DFT results

| Formula | Space group | Functional | Long-wave birefringence by independent particles | Long-wave refractive index by independent particles |
|---|---|---|---|---|
| Ca4TiN4 | P-1 | r2SCAN with independent particles and HSE06's gap, at long wavelengths | 0.061 | 2.36 |
| K2PoI6 | #225 | r2SCAN+rVV10 with independent particles and r2SCAN+rVV10's gap, at long wavelengths | 0.000 | 2.48 |
| sodium metaantimonite | #15 | r2SCAN with independent particles and HSE06's gap, at long wavelengths | 0.178 | 2.04 |
| Cu3KTe2 | #12 | r2SCAN+rVV10 with independent particles and HSE06's gap, at long wavelengths | 0.085 | 2.97 |
| caesium tin bromide | #63 | r2SCAN+rVV10 with independent particles and HSE06's gap, at long wavelengths | 0.257 | 2.16 |
| schiavinatoite (NbBO4) | - | r2SCAN with independent particles and HSE06's gap, at long wavelengths | 0.075 | 2.23 |
| Al2CaSe4 | #97 | r2SCAN with independent particles and G0W0's gap, at long wavelengths | 0.095 | 2.24 |
| B3AsSe6 | #148 | r2SCAN with independent particles and HSE06's gap, at long wavelengths | 0.280 | 2.13 |
| Hg2Sb4O5Br4 | #5 | r2SCAN with independent particles and HSE06's gap, at long wavelengths | 0.230 | 2.14 |
| InNaTe2 | #140 | r2SCAN+rVV10 with independent particles and HSE06's gap, at long wavelengths | 0.316 | 2.86 |
| Ag3LiTe4 | #62 | r2SCAN+rVV10 with independent particles and HSE06's gap, at long wavelengths | 1.147 | 3.82 |
| Sb12B2O21 | #1 | r2SCAN with independent particles and HSE06's gap, at long wavelengths | 0.132 | 2.05 |